Calculated properties

- otherwise H-terminated Si(001)-(2×1), reaction GeH3* + H* → GeH2* + H2(g) (elimination from an adsorbed fragment; the group's H leaves with the other site's H, and its Ge atom bonds to that site) at the two atoms of one dimer (Si-GeH3 and Si-H), 2.36 nm² supercell: HSE06-D3(BJ)//r2SCAN+rVV10 with a ωB97M-V cluster correction (remark: not checked against measurements; a lower path may exist; the saddle may be that of another motion) activation energy E$_{a}$ 2.82 eV, E$_{a}$,rev (from adsorbed products) 1.45 eV
- a-SiO$_{2}$ with an areal fluorine density of 4.1×10¹⁴ cm⁻², ligand transfer F* + Al(CH3)3 → CH3* + AlF(CH3)2, which hands CH3 to a top Si atom (originally bonded to 3 O and 1 F), 1.45 nm² supercell: rev-vdW-DF2//r2SCAN+rVV10 (remark: r2SCAN+rVV10 missed its lab check on barriers; one patch of a glass that a learned potential made) reaction barrier with respect to the adsorbed reactant 0.87 eV, transition-state energy vs. reactants at infinite separation 0.34 eV, reverse activation barrier relative to the adsorbed products 1.66 eV, overall activation barrier including product desorption (maximum energy increase from any state to a subsequent one) 0.87 eV
- clean Si(001)-2×1, with its top layer of Ge, reaction AsH3(g) → AsH2* + H* (dissociative adsorption) at the two atoms of one dimer (bare Ge and bare Ge), 2.36 nm² cell: r2SCAN+rVV10 (remark: this method missed its lab check on barriers) activation energy with respect to the adsorbed reactant 0.74 eV, saddle-point energy relative to the separated reactants -0.12 eV, barrier for the reverse reaction 1.67 eV
- β-Si3N4(0001) with 6.0 OH and 6.0 NH per nm², reaction N-H* + hexyne → N-(hexyne·H)* (hexyne = 3-hexyne), 1.50 nm² cell: optB88-vdW//r2SCAN+rVV10 (remark: r2SCAN+rVV10 missed its lab check on barriers; a higher saddle may lie on the way; an unconfirmed saddle; the slab has a lower form) energy barrier with respect to the adsorbed state 3.86 eV, E$_{TS}$ − E(separated reactants) 3.11 eV
- hydroxylated m-HfO$_{2}$($\bar{1}$11) with 2.3 terminal and 2.3 bridging OH groups per nm², reaction O-H* + Hf(NMe2)4 → O-Hf(NMe2)3* + HNMe2 (first ligand exchange), 1.31 nm² supercell: ωB97M-V//r2SCAN+rVV10 (remark: r2SCAN+rVV10 missed its lab check on barriers) activation energy with respect to the adsorbed reactant 0.12 eV, saddle-point energy relative to the separated reactants -3.22 eV, E$_{a}$,rev (from adsorbed products) 0.40 eV
- W (110), bare, reaction MoCl5 → MoCl5* (between the inhibitors) at a full inhibitor layer of hexanethiol (bound by HexSH → C6H13S* + ½ H2; 6.1 per nm²), less one molecule per cell,, surface cell area 1.48 nm²: optB88-vdW//r2SCAN+rVV10 (remark: not checked against measurements; the adsorbed precursor is ionized, so this holds only at about one per cell; the inhibitors move aside, over an unknown barrier; the reference layer relaxed to a lower form; the top may be a constrained point on the way into the layer) energy barrier with respect to the adsorbed state 1.36 eV
- HfAl$_{2}$O$_{5}$ with an amorphous structure, reaction Al-O + NH3 → Al-NH2 + H-O of one molecule with one Al-O bond, bond with min. E$_{TS}$ among those tested: r2SCAN+rVV10 (remark: barely checked against measurements; a learned potential made the glass; probably about 0.2 eV too low, to judge by coupled cluster on molecules; the search is unsure in glasses with a metal; includes the molecule's move from another atom, where it may react more easily) E$_{a}$ (from the molecule's lowest state next to the bond) 0.32 eV
- 2×2-reconstructed AlN(0001) surface with N adatoms and H coverage, reaction AlCl3(g) + H* → AlCl2* + HCl(g) (exchange with a surface group; the molecule's Cl atom bonds to the surface group's H atom, and the rest of the molecule stays on the surface) at a surface N adatom, 1.00 nm² supercell: ωB97M-V//r2SCAN+rVV10 (remark: not checked against measurements; no saddle was found) activation energy with respect to the adsorbed reactant 2.09 eV